DFT results

Task: estimate the DFT-LDA result for gamma-InSe (R3m) (+1.12% shear strain between [1-100] and [11-20]).
Answer: lowest Γ-point phonon frequency excluding acoustic modes (imaginary reported as negative) 39.21 cm⁻¹

Task: estimate the PET-MAD-S 1.6+D3(BJ) (machine-learned potential) result for InGa5P3Sb3 (P3m1, trigonal) (at 2 GPa).
Answer: lowest Γ-point phonon frequency excluding acoustic modes (imaginary reported as negative) 25.60 cm⁻¹

Q: What does PET-OMat-S (machine-learned potential) give for CrGa (Cmcm, orthorhombic) (remark: doubtful: it relaxed to a cell whose proportions differ from the given one's by over 8%)?
A: The lowest Γ-point phonon frequency excluding acoustic modes (imaginary reported as negative) is 60.61 cm⁻¹.

Task: estimate the PET-MAD-S 1.6 (machine-learned potential) result for Cd2Ge (Fm-3m).
Answer: lowest Γ-point phonon frequency excluding acoustic modes (imaginary reported as negative) 95.72 cm⁻¹